DFT results

r²SCAN run on DyRuGeSi (P21/m, No. 11) finished: shear elastic modulus = 57 GPa, Young's modulus = 149 GPa
optB86b-vdW run on TaSe3 (tantalum triselenide) (P21/m, No. 11) finished: density = 7.96 g/cc, formation energy with respect to competing phases = -47 meV per atom, electronic density of states at the Fermi level N(EF) = 0.17 per eV per atom
r²SCAN run on BaHf12S8 (P21/m, No. 11) finished: net magnetization = 0.00 μB/atom
the study of doping limits (r2SCAN+rVV10, against HSE06's band edges) run on K3NaSn4O6 (R3, No. 146) finished: n-type doping limit below the CBM = 0.57 eV
r²SCAN run on fluorite-type cobalt disilicide finished: density = 5.09 g/cc, formation energy with respect to competing phases = -82 meV per atom, cohesive energy (E_coh) = 5.09 eV atom⁻¹, electronic density of states at the Fermi level N(EF) = 0.32 per eV per atom [experimental value: density 4.96 g/cm³ (X-ray), cohesive energy 341.1 kcal/mol, or 4.931 eV per atom (latent heat of sublimation)]
r²SCAN run on Li4Pt7As6 (Im-3m, No. 229), (321) surface plane finished: surface energy = 0.90 J/m²
r²SCAN run on Zn12Sn5Si7N24 (C2, No. 5) finished: formation energy per atom = -0.57 eV atom⁻¹
HSE06 run on NaYAgScO4 (P21/m) finished: calculated VBM–CBM gap = 4.12 eV
r²SCAN run on SnMoO4 (Pnma, No. 62) finished: volume = 17.7 Å³/atom
HSE06 run on Sc11Ga4SnO24 (P1, No. 1) finished: net magnetization = 0.00 μB/atom
r2SCAN+rVV10 run on Sc6WO12 (R-3) finished: formation energy per atom = -3.62 eV atom⁻¹ [experimental value: formation enthalpy -6577.2 kJ/mol]
r²SCAN run on Sr9Lu3ScGa2O18 (P-3, No. 147) finished: B0 = 113 GPa